DFT results

| crystal | space group | system | method | remark | result |
|---|---|---|---|---|---|
| Al3Mg2Rh | R-3m, No. 166 | pressurized to 10 GPa | HSE03 | - | average DOS within approximately ±0.2 eV of the Fermi level 0.269 states/eV per atom |
| ScSbS | P4/nmm | +3% uniaxial strain along [001] | TPSS | - | average DOS within approximately ±0.2 eV of the Fermi level 0.121 states/eV per atom |
| Au3Cr | Pm-3m, No. 221 | +2% isotropic strain within the (001) plane | HSE | - | average DOS within approximately ±0.2 eV of the Fermi level 0.236 states/eV per atom; spin polarisation near the Fermi level -29.80 %; highest spin moment of any atom 4.155 μ_B |
| fcc Sn | - | - | AM05 | - | average DOS within approximately ±0.2 eV of the Fermi level 0.526 states/eV per atom; mean Fermi velocity ⟨v_F⟩ 15.20 10⁵ m/s |
| CFe3Li | Pm-3m, No. 221 | - | GGA-PBEsol | - | average DOS within approximately ±0.2 eV of the Fermi level 0.791 states/eV per atom; spin polarisation near the Fermi level -81.54 %; Voigt–Reuss–Hill shear modulus 89.45 GPa; Hill-averaged Young's modulus 232.8 GPa; stiffness matrix element C11 379.1 GPa; stiffness matrix element C12 103.4 GPa |
| Ag | Fm-3m | +1.5% biaxial strain in the (111) plane | PBEsol+D3(BJ) | - | average DOS within approximately ±0.2 eV of the Fermi level 0.257 states/eV per atom; mean Fermi velocity ⟨v_F⟩ 14.31 10⁵ m/s |
| Te3Ti | P21/m, No. 11 | - | MS1 | - | average DOS within approximately ±0.2 eV of the Fermi level 0.344 states/eV per atom |
| Al5Co2Ta | I4/mmm, No. 139 | - | AM05 | - | average DOS within approximately ±0.2 eV of the Fermi level 0.222 states/eV per atom |
| Pd6TaZn | P4/mmm, No. 123 | pressurized to 6 GPa | HSE12s | doubtful | average DOS within approximately ±0.2 eV of the Fermi level 0.188 states/eV per atom |
| hexagonal PRuZr | - | -0.5% isotropic strain within the (11-20) plane | LAK | doubtful: the average over energy may be far from the value at the Fermi level itself, and can even change the other way | average DOS within approximately ±0.2 eV of the Fermi level 0.591 states/eV per atom |
| AsPbPd5 | P4/mmm, No. 123 | -1.6% isotropic strain within the (001) plane | DFT-LDA | doubtful | average DOS within approximately ±0.2 eV of the Fermi level 0.362 states/eV per atom; energy difference ΔE with respect to the unstrained lattice 5.382 meV per atom |
| L12 Ag3In | - | -1.2% strain applied along the [110] axis | HSE | - | average DOS within approximately ±0.2 eV of the Fermi level 0.242 states/eV per atom; mean Fermi velocity ⟨v_F⟩ 14.60 10⁵ m/s |
| Pt5SnSb | P4/mmm | - | rSCAN | - | average DOS within approximately ±0.2 eV of the Fermi level 0.403 states/eV per atom |
| Br3RbZr | P63/mmc, No. 194 | using the RbTiBr3 cell parameters | MN15-L | - | average DOS within approximately ±0.2 eV of the Fermi level 0.524 states/eV per atom |
| La3IrNi2Pb3 | P-62m | -2.25% biaxial strain in the (0001) plane | GGA-PBEsol | - | average DOS within approximately ±0.2 eV of the Fermi level 0.520 states/eV per atom; energy difference ΔE with respect to the unstrained lattice 9.488 meV per atom; mean in-plane stress (negative in compression) -2.989 GPa |
| Au3Hf2Rh | P4mm, No. 99 | - | optB86b-vdW | - | average DOS within approximately ±0.2 eV of the Fermi level 0.459 states/eV per atom |
| Ca2Cd3Ga4Ni | P-4m2, No. 115 | - | GGA-PBEsol | doubtful | average DOS within approximately ±0.2 eV of the Fermi level 0.448 states/eV per atom |
| MgHf2Ni4Al | P-3m1 | - | r²SCAN | - | average DOS within approximately ±0.2 eV of the Fermi level 0.597 states/eV per atom |
| MnFe6Pt | Pmm2 | - | BEEF-vdW | - | average DOS within approximately ±0.2 eV of the Fermi level 0.816 states/eV per atom; spin polarisation near the Fermi level -8.15 %; highest spin moment of any atom 2.963 μ_B |
| CoRuSi3V | Pmm2, No. 25 | - | MS2 | - | average DOS within approximately ±0.2 eV of the Fermi level 0.518 states/eV per atom |
| FeO6Pb2Zn | R3, No. 146 | -1.5% strain applied along the [0001] axis | GGA-PBEsol | - | average DOS within approximately ±0.2 eV of the Fermi level 0.229 states/eV per atom; spin polarisation near the Fermi level -60.54 %; highest spin moment of any atom 3.654 μ_B; energy difference ΔE with respect to the unstrained lattice 1.200 meV per atom; uniaxial stress (+ tensile, − compressive) -1.790 GPa |
| CaCoNiGe2 | I-4m2 | -1% biaxial strain in the (001) plane | r²SCAN | - | average DOS within approximately ±0.2 eV of the Fermi level 0.438 states/eV per atom; spin polarisation near the Fermi level 19.25 %; highest spin moment of any atom 1.026 μ_B; element-resolved orbital moment for the most magnetic element 0.044 μ_B; energy difference ΔE with respect to the unstrained lattice 1.644 meV per atom; mean in-plane stress (negative in compression) -1.673 GPa |
| B8 AlAs | - | [0001] axis strained by +2%, remaining dimensions unchanged | LDA+SOC | - | average DOS within approximately ±0.2 eV of the Fermi level 0.230 states/eV per atom; mean Fermi velocity ⟨v_F⟩ 6.131 10⁵ m/s |
| CuIn2MnPt2Ti2 | P-4m2, No. 115 | - | r²SCAN | - | average DOS within approximately ±0.2 eV of the Fermi level 0.645 states/eV per atom; spin polarisation near the Fermi level -42.25 %; highest spin moment of any atom 3.963 μ_B |